Simulation summary

CaRhCoP2 [I-4m2], (100) surface, 5.8 Å film / r²SCAN / net magnetization: 0.01 μB per atom
Hf₂VPt(110) [P4/mmm], t_film = 4.6 Å / optB86b-vdW / calculated band gap: 0.00 eV
CaZnPb [P63mc], (10-10) surface, 12.2 Å film / HSE (remark: doubtful: it includes the strain energy of another functional's geometry) / surface energy γ: 1.00 J m-2
Pd₆Au₃In₂Sb(001) [Immm], t_film = 6.4 Å / r²SCAN / D(E) averaged from about 0.2 eV below to about 0.2 eV above E_F: 0.470 states/eV per atom
sodium hexafluoroscandate(001) [P2₁/c], t_film = 16.2 Å / r²SCAN+D3(BJ) / CBM depth below vacuum: 0.63 eV
MgSc₂GeO₆ [R3] / GGA-PBEsol / incompressibility: 167 GPa
ordered Ta₀.₇₅Nb₁.₂₅N₃ [Pm] / r²SCAN / ρ: 9.754 g/cm^3 / nearest-neighbor distance averaged over all atoms: 2.121 Å / lattice constant a: 8.165 Å / lattice parameter b: 2.991 Å / lattice constant c: 8.194 Å / conventional-cell β: 91.11 °
B₅P₂AsSb₂(112̄0) [R3m], t_film = 3.4 Å / MS0 / ionization potential: 5.67 eV
Y₆PdIn₂ [P6̄2m], neutral indium vacancy, 27-atom cell, μ_i = μ_i(pure element) / r²SCAN / E_f: 2.44 eV
TiNbAlN [P6̄m2], neutral antisite niobium on the aluminum sublattice (next to 6 Al and 6 Nb), 32-atom supercell / GGA-PBEsol / D(E) averaged from about 0.4 eV below to about 0.4 eV above E_F: 0.467 states/eV per atom
lanthanum iodide [Cmcm], isolated sheet, 3-layer-thick film / rVV10 / CBM depth below vacuum: 4.18 eV
CmPd₃(111) [Pm3̄m], t_film = 7.1 Å / r²SCAN (remark: not the ground state) / net magnetization: 1.80 μB per atom